Simulation summary

HSE06 predicts that a neutral Mg self-interstitial (Mg_i) in MgIn7 in Fm-3m (32-atom cell) (remark: doubtful) has a density of states within about 0.4 eV of the Fermi level of 0.416 states/eV per atom. r2SCAN+rVV10 gives a neutral Pt self-interstitial (Pt_i) in TiPt3Si6 in P3m1 (30-atom cell) a density of states within about 0.4 eV of the Fermi level of 0.321 states/eV per atom. HSE06 predicts that the (100) surface of CaAg2Zn2 in I4/mmm (4.2 Å film) has a calculated band gap of 0.00 eV. HSE06 predicts that a (100)-oriented surface of Na2SrCoO4 in I-4 (5.7 Å film) has a calculated band gap of 2.74 eV. HSE06 predicts that a (001)-oriented surface of AgInBi in Immm (17.6 Å film) (remark: doubtful) has a density of states within about 0.2 eV of the Fermi level of 0.362 states/eV per atom. r2SCAN predicts that Pt incorporated on the Co sublattice (Pt_Co) (site 2 of 3) in Ti6Co5Cu in Immm (1 in 10) has a substitution energy of -1.13 eV. HSE06 predicts that a (100)-oriented surface of Ti2Nb3Ru5 in C2/m (19.4 Å film) has a work function of 3.90 eV. HSE06 gives a (100)-oriented surface of Li2BaAs2 in I4/mmm (13.5 Å film) a calculated band gap of 0.88 eV.